Simulation summary

| compound | symmetry | case | theory | remark | result |
|---|---|---|---|---|---|
| Al1 N1 | - | (Zn$_{Al}$–Be$_{Al}$) defect complex, energetically preferred configuration in each charge state | DFT-r2SCAN | the spin is unsure; not checked against measurements | lowest principal value of the elastic dipole (positive if it expands the crystal) (charge 0) -0.5 eV; middle principal value of the elastic dipole (positive if it expands the crystal) (charge 0) 2.6 eV; highest principal value of the elastic dipole (positive if it expands the crystal) (charge 0) 2.8 eV |
| Si | - | (S$_{Si}$–S$_{Si}$) defect complex, N↑ − N↓ equivalent to 1 μB at q = +1 and 0 μB at q = 0 | HSE06 + one-dimensional multiphonon theory | depends on the cell's size; from an extrapolated curve; other routes probably dominate; such values missed their lab check badly, and real capture can be far faster | direct multiphonon capture cross-section at 300 K (electron capture at charge +1) 4e-15 cm²; direct multiphonon capture cross-section at 150 K (electron capture at charge +1) 3.5e-15 cm²; direct multiphonon capture cross-section at 450 K (electron capture at charge +1) 5e-15 cm²; direct multiphonon capture coefficient at 300 K (electron capture at charge +1) 8.3e-08 cm³/s; activation energy of the capture cross-section near 300 K (electron capture at charge +1) 0.01 eV |
| reaction Co(iPr-dad)2* → Co(CH3CH(CH3)NCHCNCH(CH3)CH3)(iPr-dad)* + H* on Co/Si-terminated CoSi(100) precovered with 1.9 N(CH3)2 per nm² | - | 1.56 nm² cell, iPr-dad: 1,4-diisopropyl-1,4-diazabutadiene | RPBE//rev-vdW-DF2 | the reactant is unbound in this method, so this means little; the top lies below the separated reactants or products | activation barrier from the adsorbed reactant -0.32 eV |
| amorphous Ga-Zn-O with Ga:Zn = 1:2 | - | Zn atom (bonded to 4 O; 2.48 Å from the defect) at interstitial H (charge -1; as a hydroxyl; nearest metals Zn at 2.5 Å, Ga at 2.5 Å, Zn at 2.6 Å, Zn at 2.7 Å and Zn at 3.0 Å) | HSE06 on r²SCAN geometries | such values missed their lab check; a learned potential made the glass; metals trap two of the electrons, and in HSE06 such forms are almost never as stable as charge +1; includes a lasting rearrangement of the glass | quadrupole coupling C_Q of ⁶⁷Zn 28.9 MHz |
| reaction Al(CH3CH(CH2)CH3)2(iPr-amd)* → Al(CH3CH(CH2)CH3)2* + iPr-amd* on Al/Cu-terminated η2-CuAl(001) (axes b < c < a) | - | iPr-amd: N,N'-diisopropylacetamidinate | harmonic transition-state theory on RPBE//rev-vdW-DF2 | no saddle, as the path falls straight to the products | log10 of the backward rate constant in s⁻¹ (300 °C, per site at unit coverages) 1.2; log10 of the reaction probability per collision from the gas (300 °C) -20.9 |
| sapphire (Al$_2$O$_3$) | - | (Zr$_{Al}$–Zr$_{Al}$) defect complex, charge +1, spin 1/2, about D3 symmetry, nucleus: O with 3 Al at 1.85 to 2.00 Å and 1 Zr at 2.02 Å, 2.02 Å from the atom with the most spin, mean of 6 alike | DFT-HSE06 | the sign means little, as η is near 1 | quadrupole coupling eQVzz/h of ¹⁷O 2.48 MHz; field-gradient asymmetry η 0.90 |
| a single Ni adatom on Ti(0001) under 3% of biaxial tension | - | - | DFT-PBEsol | the same calculation in r2SCAN+rVV10 missed its lab check on metal adatoms; one such structure, met by chance | adsorption energy from the free atom, once it has entered or rearranged the surface -5.761 eV |
| Al(N(CH3)2)2(iPr-amd) adsorbed on Al/Cu-terminated θ-CuAl2(101) | - | iPr-amd: N,N'-diisopropylacetamidinate | rev-vdW-DF2 | - | zero-point energy change on adsorption 0.1 eV; net Bader charge on the adsorbate -0.38 e; work function change on adsorption (one adsorbate per 1.88 nm²) -1.36 eV; highest harmonic wavenumber of the adsorbate 3088 cm-1 |
| the reaction AlH3(N(CH3)3)* → AlH2(N(CH3)3)* + H* on Al-terminated Al3Ta(110) precovered with 7.2 Br per nm² | - | 1.4 nm² cell | RPBE//rev-vdW-DF2 | the layer has a lower arrangement that the search missed; the surface itself rearranges; may include a further rebuilding of the surface | energy of the transition state relative to the gas-phase reactant 1.22 eV |
| N_i in the interfacial region of Si$_4$O$_5$N$_2$ on Si(001) | - | interface 2, 1.5 Å into the Si, coordinated by 3 Si in charge state +1 and 2 Si in charge state -1, Fermi level at the valence-band maximum of Si, relative to the N$_2$ molecule | HISS | one site in one model; includes a wider rearrangement of the stack; the defect moves or rebonds away from this site; not checked against measurements | formation energy (charge +1) -0.89 eV |
| bare (0001)-oriented Ru | - | band of the symmetric stretch of H bonded to Ru and Si (mixed with the antisymmetric stretch of H bonded to Ru and Si; 2 modes per cell) at the reacting site after the step SiH3(NiPr2) → SiH3* + NiPr2*, 1.0 nm² per periodic cell | DFT-PBEsol | not checked against measurements; the product may have lower forms | infrared intensity (per cell, field normal to the surface) 7.0 km/mol |
| transition state of the gas-phase ligand exchange Ru(acac)2(CO)2 + BH3 → RuH(acac)(CO)2 + BH2OC(CH3)(CHC(CH3)(O)) | - | singlet path, step 1 of 2; acac: acetylacetonate | ωB97X-V | - | B-O distance (bond that the reaction forms) 1.54 Å; B-O Mayer bond order (bond that the reaction forms) 0.62 |
| 4H-SiC | P6$_3$mc | (Cl$_{C}$–C$_{Si}$) defect complex, C_h–Si_k site pair, total magnetization 0 μ_B (q = +1) and 1 μ_B (q = 0) | HISS | such values missed their lab check | relaxation energy (charge +1, from the geometry of charge 0) 0.82 eV; Huang Rhys factor (charge +1, from the geometry of charge 0) 15; effective phonon energy (charge +1, along the +1/0 configuration coordinate) 53 meV; relaxation energy (charge 0, from the geometry of charge +1) 0.66 eV; Huang Rhys factor (charge 0, from the geometry of charge +1) 12; effective phonon energy (charge 0, along the +1/0 configuration coordinate) 49 meV |
| amorphous 1:3:2 indium-gallium-zinc oxide | - | O atom (neighbours Ga at 1.85 Å (which has 4 O), Ga at 1.88 Å (4 O), Zn at 1.96 Å (4 O); 3.54 Å from the defect) at an O vacancy (charge 0; the missing O was bonded to 1 Ga and 3 Zn; nearest metals Zn at 1.2 Å, Ga at 1.4 Å, Zn at 3.0 Å, Zn at 3.2 Å and Ga at 3.2 Å) | HSE06 ΔSCF on r²SCAN geometries | not checked against measurements; a learned potential made the glass; includes a lasting rearrangement of the glass | core-level O 1s binding-energy shift (relative to its element's mean in the defect-free film) -0.05 eV |
| ordered Hf$_{0.5}$Zr$_{0.5}$O$_2$ | Cmmm | Ag$_{i}$ center | DFT-HSE06 | - | distance from the Ag atom to its nearest neighbour, O (charge +3) 1.94 Å; distance from the Ag atom to its nearest neighbour, O (charge +2) 2.02 Å; distance from the Ag atom to its nearest neighbour, O (charge +1) 2.17 Å; distance from the Ag atom to its nearest neighbour, O (charge -1) 2.23 Å |
| amorphous In-Ga-Zn oxide (In:Ga:Zn = 1:4:1) | - | O atom (bonded to 1 In, 1 Ga and 1 Zn; 2.98 Å from the defect) at interstitial H (charge -1; as H on metal; nearest metals Ga at 1.5 Å, Ga at 2.6 Å, Ga at 2.6 Å, In at 2.9 Å and Zn at 3.2 Å) | LAK on r²SCAN geometries | such values missed their lab check; a learned potential made the glass; usually not the lowest form at this charge; includes a lasting rearrangement of the glass | quadrupole coupling C_Q of ¹⁷O 5.31 MHz |
| the product complex of the gas-phase protolysis ReF6 + (CH3)2NNH2 → Re(CH3N(CH3)NH)F5 + HF | - | doublet | ωB97X-D3(BJ) | - | Re-F distance (bond that the reaction breaks) 3.66 Å; Re-F Mayer bond order (bond that the reaction breaks) 0.03; H-N distance (bond that the reaction breaks) 2.66 Å; H-N Mayer bond order (bond that the reaction breaks) 0.00; Re-N distance (bond that the reaction forms) 1.99 Å; Re-N Mayer bond order (bond that the reaction forms) 1.66 |
| β-Si$_3$N$_4$(0001) (NH$_2$: 6.0 nm⁻², NH: 6.0 nm⁻²) | - | band of the bend of NH bonded to two Si (the 3rd highest in wavenumber of 3 such; one mode per cell) at the reacting site after the step N-H* + HfI4 → N-HfI3* + HI, 1.5 nm² per periodic cell | r²SCAN+rVV10 | such values missed their lab check in r2SCAN+rVV10; the product may have lower forms | harmonic wavenumber 795 cm-1 |
| gas-phase reaction HfCpMe3 → HfCpMe2 + Me | - | - | a collision-limit estimate on CCSD(T)//PBE0-D3(BJ) | not checked against measurements | log10 of an upper bound on the high-pressure rate constant in s⁻¹ (200 °C) -17.8; log10 of an upper bound on the high-pressure rate constant in s⁻¹ (300 °C) -11.6; log10 of an upper bound on the high-pressure rate constant in s⁻¹ (400 °C) -7.3 |
| Si dangling bond backed by two C and one O near the interface of SiO$_2$ on the (001) face of 3C-SiC | - | 0.7 Å into the 3C-SiC from interface 1, total charge 0, reaction: Si• + H2 → Si-H + H | HISS | one path at one site in one model; the same calculation in HSE06 missed its lab check | forward barrier 0.68 eV; reverse barrier 0.11 eV; reaction energy (final less initial state) 0.57 eV |
| Te1 Zn1 | - | Pb$_{Zn}$ center | r²SCAN+rVV10 with HSE06 band edges | spin-orbit coupling matters here, and is left out; a charge may not be stable | transition level above valence band (+2/+1) 0.10 eV; transition level below conduction band (+2/+1) 2.22 eV |
| amorphous 4:1:1 indium-gallium-zinc oxide | - | In atom (neighbours O at 2.04, 2.09, 2.15 and 2.16 Å; H at 1.86 Å; nearest metal Ga at 3.15 Å; 1.86 Å from the defect) at interstitial H (charge -1; as H on metal; nearest metals In at 1.9 Å, In at 2.0 Å, In at 2.7 Å, In at 2.9 Å and In at 3.5 Å) | DFT-r2SCAN | such values missed their lab check, which had only other elements; a learned potential made the glass; usually not the lowest form at this charge | quadrupole coupling C_Q of ¹¹⁵In 242 MHz; field-gradient asymmetry η 0.06 |
| diamond (C) | - | (C$_{i}$–Si$_{C}$) defect complex, charge +1, spin 1/2, about Cs symmetry, nucleus: C with 3 C at 1.40 to 1.49 Å and 1 Si at 1.78 Å, 2.12 Å from the atom with the most spin | DFT-HSE06 | - | principal ¹³C hyperfine value (smallest in size) 82.4 MHz; principal ¹³C hyperfine value (middle in size) 86.0 MHz; principal ¹³C hyperfine value (largest in size) 119 MHz; core-polarization part of the isotropic ¹³C hyperfine coupling -11.1 MHz |
| beta-Ga$_2$O$_3$ | C2/m | Li$_{Ga}$ center, charge +1, spin 3/2, on the Ga site with 4 O at a mean 1.84 Å, about Cs symmetry, nucleus: O with 1 Li at 1.93 Å and 2 Ga at 2.03 Å, with the most spin | PBEsol on HSE06 geometries | the ground state is unsure | isotropic ¹⁷O hyperfine coupling a -8.61 MHz; axial ¹⁷O hyperfine coupling b (A∥ = a + 2b) -33.5 MHz; quadrupole coupling eQVzz/h of ¹⁷O -9.76 MHz; net spin on the atom (in its Voronoi cell) 0.730 electrons |